Compound, Symmetry, Case, Functional, Remark, Result
TS3 of aqueous Si-O bond cleavage in SiF₃-OSi(OH)₃ (a SiO₂ cluster model) by H₂O₂ with its O-O bond intact, -, "3 further explicit waters, etchant at 1 mol/L, associative path; at this point: H transfer", B3LYP-D4/C-PCM, -, Si–O(leaving group) distance 1.872 angstrom; modulus of the imaginary frequency ω_i 450 cm-1
alpha-quartz SiO2, P3221, "Mg on Si's site next to S on O's site, charge -1, spin 1/2, about C1 symmetry, nucleus: S with 1 Si at 2.08 Å and 1 Mg at 2.53 Å, part of the defect and with the most spin", DD-PBE0 on HSE06 geometries, the isotropic part lacks core polarization, ³³S hfcc a_iso 30.4 MHz; uniaxial hyperfine constant (A∥ − a)/2 of sulfur-33 80.2 MHz
amorphous In-Zn oxide (In:Zn = 2:1), -, "Zn atom (bonded to 4 O; 2.48 Å from the defect) at interstitial H (charge +1; as a hydroxyl; nearest metals Zn at 2.5 Å, In at 2.6 Å, In at 2.6 Å, Zn at 2.7 Å and In at 2.8 Å)", DFT-r2SCAN, "not checked against measurements; a learned potential made the glass; without the cell's charged background, about 0.2 eV higher per unit of positive charge; with the core hole its sign may differ", Zn 1s XPS binding energy shift (initial-state approximation) referenced to the mean of all Zn sites in the defect-free film 0.06 eV; initial-state Zn 1s core-level shift (CLS) from the same atom's binding energy in the pristine structure 0.12 eV
amorphous ternary oxide containing indium and gallium in a mole ratio of 1 to 1, -, "O atom (neighbours In at 2.08 Å (which has 5 O), In at 2.10 Å (6 O), In at 2.13 Å (5 O); 2.38 Å from the defect) at an O vacancy (charge +2; the missing O was bonded to 3 In and 1 Ga; nearest metals In at 2.1 Å, Ga at 2.2 Å, In at 2.3 Å, In at 2.6 Å and Ga at 3.4 Å)", LAK on r2SCAN geometries, such values missed their lab check; a learned potential made the glass, C_Q(¹⁷O) 2.59 MHz; EFG asymmetry parameter η 0.49
amorphous In-Ga-Zn oxide (In:Ga:Zn = 2:1:3), -, "O atom (bonded to 2 In, 1 Ga and 1 Zn at 1.82 to 2.63 Å), defect-free, quenched sample 3", DFT-r2SCAN, "such values missed their lab check; a learned potential made the glass; the sign means little, as η is near 1", C_Q(¹⁷O) -3.23 MHz; EFG asymmetry parameter η 0.91
Si2ON2, Cmc21, Mo on Si's site, DD-RSH-CAM, -, "nearest-neighbour distance d_NN of Mo (neighbour: O), charge -4 2.08 angstrom; off-center displacement of Mo (charge state -4) 0.77 angstrom"
a bilayer of PtSSe (Se-Pt-S from the bottom) on H-MoTe2 midway between AbA BaC and AbA CbA stacking, -, "sites lettered from the bottom, anions in capitals, strained to a common lattice", HSE06-D3(BJ) on r2SCAN+rVV10 geometries, "not checked against measurements; sensitive to the layer spacing, which this method didn't relax", relative stacking energy (AbA BaC set to zero) 42.91 meV per unit cell
gaseous PbOCl2, -, name: dichlorooxolead, G0W0@ωB97X-D3(BJ)//ωB97X-D3(BJ), not checked against measurements, "ionisation energy of occupied level 8, counted from the highest, degenerate levels grouped 17.5 eV; ionisation energy of occupied level 9, counted from the highest, degenerate levels grouped 25.4 eV; ionisation energy of occupied level 10, counted from the highest, degenerate levels grouped 25.9 eV; ionisation energy of occupied level 11, counted from the highest, degenerate levels grouped 27.6 eV"
amorphous Ga-Zn oxide (Ga:Zn = 1:1), -, "Ga atom (with a share of the trapped electrons; neighbours O at 1.87, 1.90 and 1.99 Å; nearest metal Ga at 2.46 Å; 4.18 Å from the defect) at interstitial H (charge -1; as a hydroxyl; nearest metals Zn at 2.4 Å, Zn at 2.5 Å, Ga at 2.6 Å, Ga at 2.8 Å and Zn at 3.0 Å)", HSE06 ΔSCF on r2SCAN geometries, "not checked against measurements; a learned potential made the glass; metals trap two of the electrons; includes a lasting rearrangement of the glass; without the cell's charged background, about 0.2 eV higher per unit of positive charge", core-electron binding energy shift ΔCEBE of Ga 2p from the Ga mean in the defect-free film -0.63 eV
solid Ag2(thd)2(PEt3)2, -, "molecular crystal, space group P1̄, Z = 2 in the primitive cell", rev-vdW-DF2, -, wavenumber of the softest optical mode at Γ 17 cm-1
Ag, Fm3̄m, La impurity, RPBE on r2SCAN geometries, the same calculation in r2SCAN missed its lab check on differences between solutes, "equilibrium activation energy for diffusion by the vacancy mechanism, relative to its most stable site 0.81 eV"
non-crystalline Ga₂O₃, -, "reaction Ga-O + HF → Ga-F + H-O of one molecule with one Ga-O bond, one bond chosen as representative, 1.9 Å long, coordination 4 O at the attacked Ga and 3 Ga at the leaving O, angles to the bond at that O 101° and 137°", PBE0-D3(BJ) on r2SCAN+rVV10 geometries, the same calculation in r2SCAN+rVV10 missed its lab check on reaction energies; a learned potential made the glass; other bonds change too; the search is unsure in glasses with a metal; the molecule falls apart with no barrier; includes a lasting rearrangement of the glass, "ΔE_rxn (vs. free molecule + empty glass, negative = favourable) -0.04 eV"